With DFT (r2SCAN), we obtain for the Y-Pt-Ga compound Y$_{5}$PtGa$_{2}$ [No. 55] an ε″ (interband, 3 eV) of 8.6 and an ε″ (interband, 5 eV) of 7.4.